We ran LAK on r2SCAN geometries on an O atom (bonded to 2 In and 1 Ga at 1.80 to 2.25 Å) in amorphous indium gallium zinc oxide with an atomic ratio of In:Ga:Zn = 1:2:1 (defect-free, quenched sample 7) (remark: such values missed their lab check; a learned potential made the glass) and found that its nuclear quadrupole coupling constant C_Q of ¹⁷O is 5.71 MHz.

When the band of the symmetric C-H stretch of CH3 bonded to N (6 modes per cell) at the reacting site before the step O-Mo(NMe2)3* → O-MoH(NMe2)2* + MeN=CH2 (earlier: Mo(NMe2)4 binds at O-H and loses NMe2 as HNMe2) on OH-terminated α-cristobalite SiO₂(101) with 4.9 single Si-OH groups per nm² (1.6 nm² cell) is calculated with PBEsol (remark: not checked against measurements; rough, from few k-points), the integrated IR absorption intensity per cell, summed over both in-plane polarisations is 370 km/mol.

We ran PBEsol on CoFe (equiatomic iron-cobalt) (space group Pm3̄m) (in tension along [110], other stresses relaxed) and found that its true stress σ at a tensile strain of 1% is 2.74 GPa, its true stress σ at a tensile strain of 2.5% is 6.84 GPa, its true stress σ at a tensile strain of 5% is 13.2 GPa, its true stress σ at a tensile strain of 7.5% is 19.0 GPa, its true stress σ at a tensile strain of 10% is 24.2 GPa and its true stress σ at a tensile strain of 12.5% is 28.9 GPa.

We ran RPBE//rev-vdW-DF2 on the reaction chd* → cyclo[CH2CHCHCHCHCH]* + H* on Rh(111) precovered with 1.9 (Cp) per nm² (1.57 nm² cell, chd: 1,3-cyclohexadiene) (remark: the clean surface's cell may differ in width; the clean surface's value is doubtful) and found that its transition-state energy relative to that on the clean surface, both referenced to the gas phase is 0.71 eV.

We ran HSE06 on the Mg_{Hf}–Nb_{Hf} center in monoclinic hafnium dioxide (space group P2₁/c) (charge 0, spin 1/2, about C1 symmetry, nucleus: Hf with 7 O at 2.06 to 2.23 Å, 2.23 Å from the atom with the most spin) (remark: this charge is never the stable one; the isotropic part lacks core polarization) and found that its isotropic hyperfine coupling constant of ¹⁷⁷Hf is -16.9 MHz and its axial part (A∥ − A_iso)/2 of the ¹⁷⁷Hf hyperfine tensor is -0.59 MHz.

When Pt on In's site in zinc-blende InP (space group F-43m) (charge +1, spin 1, about Cs symmetry) is calculated with r2SCAN on HSE06 geometries (remark: the ground state is unsure), the total indium spin population is 0.26 electrons, the total phosphorus spin population is 1.18 electrons and the total platinum spin population is 0.56 electrons.

We ran CCSD(T)//ωB97X-D3(BJ) on the gas-phase dissociative electron attachment e⁻ + BH(iPr)2 → B(iPr)2⁻ + H (remark: not checked against measurements) and found that its thermochemical threshold at 0 K is 4.07 eV.

We ran r2SCAN ΔSCF on r2SCAN+rVV10 geometries on a C atom (in C12H29N3Ta; bonded to N and 3 C) of the adsorbed product of the step Ta(NtBu)(NEt2)3 → Ta(NtBu)(NEt2)2* + NEt2* on bare TiN(100) surface (coverage 0.86 per nm²) (remark: not checked against measurements; the product may have lower forms; the hole is probably overscreened in this small cell) and found that its core-level C 1s binding-energy shift (relative to C bonded to N and 3 C in gaseous Ta(NtBu)(NEt2)3, after adding the adsorbate-free surface's work function) is -0.98 eV and its final-state (screening) part of the C 1s shift (relative to C bonded to N and 3 C in gaseous Ta(NtBu)(NEt2)3, after adding the adsorbate-free surface's work function) is -1.64 eV.

When TaN (WC prototype), (101̄2) twin boundary, F interstitial (one solute atom per 0.69 nm²) is calculated with r2SCAN (remark: not checked against measurements), the segregation energy of the most favorable segregation site, with respect to an interstitial site in bulk TaN (negative for binding) is -3.39 eV.

When WC (tungsten carbide) (space group P6̄m2) (WC-type structure, in shear on (11-22) along [11-2-3], other stresses relaxed) is calculated with r2SCAN, the deformation energy (21% strain in shear) is 399.1 meV per atom, the deformation energy (24.5% strain in shear) is 522.6 meV per atom, the deformation energy (28% strain in shear) is 653.8 meV per atom, the deformation energy (29.8% strain in shear) is 719.9 meV per atom and the deformation energy (31.5% strain in shear) is 789.0 meV per atom.

We ran r2SCAN on the recoil ejection of AlF from the surface of fluorinated α-Al2O3(0001), with 15.3 bridging F per nm², then modified (O replaced by 2 F: 4.4 per nm²) (kick along the outward normal to the group AlF as a whole with ligands that it shared with its neighbours, which has 5 Al-F and 1 F-Al bonds to the surface and whose Al lies 1.17 Å below the highest atom, 1.37 nm² cell at 0 K) and found that its pre-recoil average Bader net charge of the fluorine atoms bonded to it is -0.85 e.

We ran HSE06 on interstitial Si in diamond cubic Si (space group Fd-3m) (net spin 0 μB at charge +2 and 1 μB at charge +1) (remark: one charge is never the lowest (negative U)) and found that its ΔQ in the one-dimensional configuration coordinate diagram (+2/+1) is 2.87 amu^½ Å and its largest atomic displacement between the +2 and +1 charge states is 0.47 Å.

When the band of the torsion of OH bonded to Ga (one mode per cell) at the reacting site after the step O-H* + SiMe3(NMe2) → O-SiMe3* + HNMe2 on GaAs(110) with 1 ML OH atop surface Ga and 1 ML H atop surface As (one per site) (1.4 nm² cell) is calculated with PBEsol (remark: the product may have lower forms), the harmonic normal-mode frequency is 525 cm⁻¹.

We ran r2SCAN on Bi interstitial in a-La₂O₃ (Fermi level at mid-gap) (remark: not checked against measurements; a learned potential made the glass) and found that its stable charge state q is 1 e.

When the Ga_{In}–Fᵢ center in c-indium sesquioxide (charge 0, spin 1/2, on the In site with 6 O at a mean 2.18 Å, about C1 symmetry, nucleus: In with 6 O at 2.13 to 2.24 Å, 3.47 Å from the atom with the most spin) is calculated with DD-PBE0 on HSE06 geometries, the NQCC of ¹¹⁵In is -112 MHz and the Voronoi spin population of the atom is -0.002 electrons.

When Mo on Si's site at the threading edge (a-type) dislocation in SiC (silicon carbide) (space group P6₃mc) (4H polytype, Burgers vector 1/3⟨11-20⟩, line along [0001], glide plane (1-100), lowest core structure found, one defect per 10.1 Å of line) is calculated with dielectric-dependent r2SCAN hybrid on r2SCAN geometries (remark: the same calculation in r2SCAN missed its lab check in Si; may not be converged with the cell's size; a better reconstructed core would probably bind less), the E_b to the dislocation (q = 0, E_b > 0 attractive) is 3.70 eV.